Simulation summary

[DFT-r2SCAN] amorphous ternary oxide containing indium and gallium in a mole ratio of 1 to 5, H atom (of a hydroxyl; nearest O at 0.972 and 1.96 Å; its O has Ga at 1.87 Å (which has 4 O), Ga at 2.06 Å (5 O)) at interstitial H (charge +1; as a hydroxyl; nearest metals Ga at 2.4 Å, Ga at 2.5 Å, Ga at 2.6 Å, Ga at 2.8 Å and Ga at 3.1 Å) (remark: such values missed their lab check, which had only other elements; a learned potential made the glass; includes a lasting rearrangement of the glass): C_Q(²H) = 0.267 MHz, electric field gradient asymmetry parameter = 0.07
[PBEsol ΔSCF on r2SCAN+rVV10 geometries] 2×1-reconstructed Si(100) slab with both atoms of every dimer singly Cl-terminated, Al atom (in C6H18AlN3; bonded to 3 N, and to Cl of the surface) of reacted Al(NMe2)3 (turned into C6H18AlClN3 (with Cl from the slab, on Si)), θ = 0.85 nm⁻² (remark: not checked against measurements; other products may be lower): core-level Al 2p3/2 binding-energy shift (relative to Al bonded to 3 N in gaseous Al(NMe2)3) = -0.51 eV
[r2SCAN ΔSCF on r2SCAN+rVV10 geometries] AlN(10-10) with 1 ML of OH on Al and 1 ML of H on N (1 ML = one per top-layer atom of that element), W atom (bonded to 6 F, and to O of the surface) of intact adsorbed WF6, θ = 1.08 nm⁻² (remark: not checked against measurements; the surface is metastable, as it has a lower form; partly dissociated, with a bond stretched by over 18%; at best metastable, as a reacted form is lower; a bond of the surface opens; less sure for a transition metal in a compound): W 4f7/2 XPS shift due to initial-state effects, relative to W with 6 bonded F neighbors in WF6 vapor = -1.69 eV
[TASK on r2SCAN geometries] Ti-substituted InAs (F-43m, 3.12% Ti occupancy on the In site, 5.6×10²⁰ cm⁻³), supercell with periodic neutral dopants, lattice constants from r2SCAN+rVV10 for the undoped host, -42m site, no spin-orbit (remark: not checked against measurements): theoretical Eg (undoped host) = 0.654 eV
[r2SCAN+rVV10] a single Pd adatom at an A step (with a square microfacet) of Ru(0001) (remark: this method missed its lab check on metal adatoms; the slab's magnetism may be an artefact): step-foot adsorption energy, E_ads = E(slab+atom) − E(slab) − E(atom) = -5.023 eV
[DFT-r2SCAN] HZO [No. 7], Sb-on-Hf substitution (Sb_Hf), total magnetization (μB): 1 for q = 0, 0 for q = -1 (remark: one charge is never the lowest (negative U); such energies were too low in their lab check): vertical emission energy for recombination of a conduction band electron with the defect in charge state 0 = 1.16 eV, E_opt (vertical), electron photoionization to the conduction band from charge -1 = 3.26 eV
[DD-RSH-CAM] cubic BAs [F-43m], Nb on B's site: Nb–B nearest-neighbour bond length for charge -2 = 2.11 Å, displacement of Nb from the lattice site in charge state -2 = 2.07 Å
[DFT-r2SCAN] amorphous In-Zn oxide (In:Zn = 1:3), O atom (bonded to 4 Zn; 3.11 Å from the defect) at interstitial H (charge -1; as a hydroxyl; nearest metals Zn at 2.5 Å, Zn at 2.6 Å, Zn at 2.7 Å, Zn at 2.7 Å and In at 2.9 Å) (remark: such values missed their lab check; a learned potential made the glass; it may ionize in a larger cell; metals trap two of the electrons, and in HSE06 such forms are almost never as stable as charge +1; includes a lasting rearrangement of the glass; the sign means little, as η is near 1): ¹⁷O C_Q = 2.46 MHz, electric field gradient asymmetry parameter = 0.91
[optB88-vdW//rev-vdW-DF2] reaction Al(iPr-amd)Cl2* → AlCl2* + iPr-amd* on Al/Cu-terminated θ-CuAl2(101), iPr-amd: N,N'-diisopropylacetamidinate (remark: this method puts whole depositions too far uphill): reaction energy for separately adsorbed reactants and products = 0.27 eV
[DFT-r2SCAN] amorphous mixed oxide of indium, gallium and zinc in the atomic proportions 2:1:3, In atom (bonded to 5 O and 1 H; to 5 O without the defect; 2.20 Å from the defect) at an O vacancy with one H 3.6 Å away (charge -1; as H on metal; the missing O was bonded to 1 In, 2 Ga and 1 Zn; the metals nearest to the vacant site are Ga at 1.3 Å, In at 1.7 Å, Zn at 2.7 Å, Ga at 3.1 Å and Zn at 3.3 Å) (remark: not checked against measurements; a learned potential made the glass; metals trap two of the electrons, and in HSE06 such forms are almost never as stable as charge +1; without the cell's charged background, about 0.2 eV higher per unit of positive charge; with the core hole its sign may differ): initial-state contribution to the In 1s binding energy shift from the average over In atoms in the defect-free film = 0.10 eV, initial-state In 1s core-level binding energy shift relative to the same atom in the defect-free structure = -0.06 eV
[TASK on r2SCAN+rVV10 geometries] a shorted capacitor of polar (Pca21) Hf0.5Zr0.5O2 (111) between Pt(111) electrodes, 6 cation planes thick, ordered alloy, fcc Pt strained to fit the film, abrupt single-domain model, polarization counted from cubic fluorite, with 1/2 N added for each outermost cation at its top interface, polarized toward the top interface (remark: not checked against measurements; an electrode reconstructed): out-of-plane electric field in the film (negative when opposite to the polarization) = -2.3 MV/cm
[HSEsol] α-Al2O3 [R-3c], Y on Al's site next to Zn on Al's site, in its lowest form at each charge (remark: not checked against measurements): relaxation volume in charge state -1 with the Fermi level at the valence band maximum = 18.5 Å^3, relaxation volume of the defect with charge -1, electron chemical potential at the CBM = 10.6 Å^3, strain derivative of the defect formation energy, dE_f/dε, for biaxial tension in the (001) plane, q = -1, EF at the VBM = -639 meV/%, lowest slope of formation energy vs. tensile strain among defect orientations, uniaxial stress along [100], charge -1, Fermi level at the valence band maximum = -244 meV/%, maximum strain derivative of the defect formation energy over orientations, uniaxial tension along [100], charge state -1, Fermi level at the VBM = -204 meV/%
[rev-vdW-DF2] bare Mo(110) surface, band of the rock of CH3 bonded to N (the 2nd highest in wavenumber of 4 such; one mode per cell) at the reacting site before the step NMe2* → NMe* + CH3* (earlier: NMe2 is adsorbed alone), 1.1 nm² supercell (remark: not checked against measurements): IR intensity per cell with the field normal to the surface = 0.0 km/mol
[r2SCAN+rVV10 on r2SCAN geometries] additional Ag atom in carbon-doped oxide (SiCOH) with one methyl per Si atom, electron chemical potential at midgap (remark: not checked against measurements; the glass is a bond-switching model): charge state with the lowest formation energy = 1 e
[DD-PBE0 on HSE06 geometries] rutile germanium dioxide [No. 136], Fe-on-Ge substitution (Fe_Ge), charge 0, spin 1, about D2h symmetry, nucleus: O with 3 Ge at 1.88 to 1.91 Å, 3.93 Å from the atom with the most spin, mean of 8 alike: ¹⁷O A_iso = -0.44 MHz, anisotropic ¹⁷O hyperfine coupling constant b (A∥ = a + 2b) = -0.31 MHz, ¹⁷O quadrupole coupling constant = 8.01 MHz, ∫(ρ↑ − ρ↓) dV over the atom's Voronoi cell = 0.002 electrons
[HSE06 on r2SCAN geometries] amorphous mixed oxide of indium, gallium and zinc in the atomic proportions 5:1:3, O atom (bonded to 3 In and 1 Zn; to 4 In and 1 Zn without the defect; 3.55 Å from the defect) at interstitial H (charge +1; as a hydroxyl; nearest metals In at 2.6 Å, In at 2.6 Å, In at 2.7 Å, In at 2.7 Å and In at 2.8 Å) (remark: such values missed their lab check; a learned potential made the glass): ¹⁷O C_Q = 3.15 MHz